Calculated properties

crystal; space group; theory; result
cesium zirconate; Cmcm; DFT (r2SCAN); total magnetic moment per atom 0.00 Bohr magnetons per atom
RbLaF₄; I4₁/amd; DFT (r2SCAN); heat of formation -3.97 eV per atom
SrCaFe₂O₄; P4/mmm; r2SCAN+U+rVV10; heat of formation -2.33 eV per atom
Ca₅Se₄I₂; P3̄m1; hybrid DFT (HSE06); calculated lowest direct bandgap 3.95 eV
sodium iron trifluoride; Cmcm; DFT (r2SCAN); "mass per unit volume 3.89 g/cc; decomposition energy (negative if stable) 29 meV/atom; E_coh 4.29 eV per atom"
Pb₅O₄S; P4/nmm; DFT (r2SCAN); clamped-ion permittivity ε_∞ computed with the r2SCAN functional 7.12
Ti4Nb3Ga; P4/mmm; DFT (PBE); B_0 132 GPa
NaLa₆FeI₁₂; R3̄; r2SCAN+rVV10; calculated E_gap 1.18 eV